- In2Ga2NAs3 (P3m1): LDA computed electronic band gap 0.0 eV